At the rev-vdW-DF2 level, a neutral Sn vacancy in SnPtSSe3 (P3m1) (24-atom cell) shows a density of states N(E) averaged over approximately EF ± 0.4 eV of 0.552 states/eV per atom.

According to r2SCAN, Sr2AgSbO6 (I4/m, No. 87) has a bulk modulus of 126 GPa.

At the r2SCAN level, the Br_O defect in cubic BaMoO3 (substituted fraction x = 1/24) shows a density of states N(E) averaged over approximately EF ± 0.4 eV of 0.414 states/eV per atom.

At the r2SCAN+rVV10 level, HfZrCo2Ni2Zn2 (P-4m2, No. 115) shows a cell volume per atom of 13 Å³/atom.

According to PBEsol, VIr8 (I4/mmm, No. 139) has an elastic constant C33 of 597.2 GPa, an elastic constant C44 of 278.5 GPa, a Poisson's ratio (Hill) of 0.242, an aggregate compressional wave velocity VP of 5.668 km s⁻¹, a S-wave velocity of the polycrystalline material of 3.306 km s⁻¹ and a Debye temperature ΘD from the average sound velocity of 454.3 K.

At the MACE-MPA-0 (machine-learned potential) level, a (010) slab of Sc2WBiO8 (Cmmm, No. 65) (d_slab = 10.3 Å) shows a γ_surf of 0.5 J/m^2.

According to HSE06, Ba3In2O5Cl2 (I4/mmm, No. 139) has a theoretical maximum bandgap in the neighbourhood of the Fermi energy of 2.941 eV and a theoretical gap between the highest occupied and lowest unoccupied levels of 2.941 eV.

According to PBEsol, Sr2CaAsPO8 (R3m, No. 160) has a cell volume per atom of 13 Å³/atom.

According to HSE06, In4Ga3N7 (R3m, No. 160) has a theoretical maximum bandgap in the neighbourhood of the Fermi energy of 1.002 eV and a theoretical gap between the highest occupied and lowest unoccupied levels of 1.002 eV.

At the N12 level, the (010) surface of UReB4 (Cmmm) (13.9 Å film) shows a density of states N(E) averaged over approximately EF ± 0.2 eV of 0.758 states/eV per atom.

At the r2SCAN level, Fe2RuB3 (R32, No. 155) shows a mass density of 7.744 g/cm3, a ⟨dNN⟩ of 2.042 Å, an a-axis length of 4.711 Å, a lattice constant c of 8.207 Å, an average nearest-neighbor distance around Ru (CN = 6) of 2.111 Å and an average nearest-neighbor distance around Fe (CN = 6) of 2.070 Å.

At the r2SCAN level, the V_C^0 defect (site 1 of 3) in Zr8C4O (P-4m2, No. 115) (26-atom simulation cell) shows a density of states N(E) averaged over approximately EF ± 0.4 eV of 0.524 states/eV per atom.

According to r2SCAN+D3(BJ)-ATM, a (100) slab of Mg5Zn4 (I4/mmm, No. 139) (d_slab = 8.7 Å) has a workfunction of 3.5 eV.

At the r2SCAN+rVV10 level, ReGe5N6O3 (P1, No. 1) (long dopant–dopant distance) shows a net magnetic moment of the simulation cell (spin only) of 2 μB and a maximum atom-resolved spin moment of 0.440 μB.

At the r2SCAN+SOC level, a (100) slab of Au3Ag2In (Pmmn, No. 59) (d_slab = 7.2 Å) (remark: doubtful) shows a density of states N(E) averaged over approximately EF ± 0.2 eV of 0.305 states/eV per atom.

At the r2SCAN+D3(BJ) level, InGa5TeSe5 (Cm) shows a hole eff. mass (directional harmonic avg.) of 0.293 m0.

At the r2SCAN+D3(BJ) level, tolbachite (copper(II) chloride) shows an avg. interlayer spacing of 5.697 Å.

According to r2SCAN, the H_i^0 defect in Cs2MnF2Cl4 (I4/mmm, No. 139) (36-atom simulation cell) has a greatest distance moved by any host atom of 0.025 Å.

At the PBEsol level, the Br_Se defect (next to 3 Bi) in a sheet of Ge2Bi2Se5 (20% Br doping) (remark: doubtful) shows a workfunction of 4.5 eV.

According to BLYP, the (001) surface of IrAsTe (P213) (9.2 Å film) (remark: doubtful: it includes the strain energy of another functional's geometry) has a γ_surf of 0.8 J/m^2.

At the r2SCAN level, B2Al3N5 (Imm2, No. 44) shows a Debye temperature ΘD from the average sound velocity of 1153 K.

According to rev-vdW-DF2, a (100) slab of Pd5Sn (Cmmm, No. 65) (d_slab = 8.0 Å) has a workfunction of 5.1 eV.

At the LDA level, a (010) slab of V4NiGa (Cmmm, No. 65) (d_slab = 6.2 Å) (remark: doubtful: it includes the strain energy of another functional's geometry) shows a γ_surf of 3.7 J/m^2.

According to PBEsol+DMFT, W2V2S7Se (Cm) has a maximum PM-phase persistent d-shell moment of 0.491 μB and a max. d-shell μ_inst of 1.816 μB.